Within rev-vdW-DF2, C6H4ClNO (P21, no. 4) ((100) biaxial strain, ε = -1%) (remark: doubtful) is found to have a directionally averaged hole effective mass (harmonic mean) of 2.699 m0.
RbV2S2O (P4/mmm) was studied in PBEsol, where its average volume per atom equals 17.8 Å³/atom.
Within HSE06, Zn4P6N12S (I-43m, no. 217) ([111] axis strained uniaxially by -1.5%) is found to have a theoretical band gap E_g of 5.88 eV.
Within SOGGA, iron monosilicide (P21/c, no. 14) is found to have a net magnetic moment μ of 0.37 Bohr magnetons per atom. Experimentally, FeSi (phase not stated) has a saturation moment per atom of 0.1 μB (5 K, disordered alloy, per Fe atom, magnetisation measurements).
Within SevenNet-l3i5+D3(BJ) (machine-learned potential), KBe2BO3F2 (R32) (started as R32) is found to have an enthalpy of formation of -2.88 eV atom⁻¹.
Na2LaSbSe4 (P2/m, no. 10) was studied in PET-MAD-S 1.6 (machine-learned potential), where its average volume per atom equals 27.3 Å³/atom.
Within rev-vdW-DF2, NbOBrI2 (C2/m, no. 12) ((010) biaxial strain, ε = +1%) is found to have an average volume per atom of 29.7 Å³/atom.
La2PbSnO6 (R3, no. 146) was studied in HSE06, where its theoretical band gap E_g equals 3.83 eV.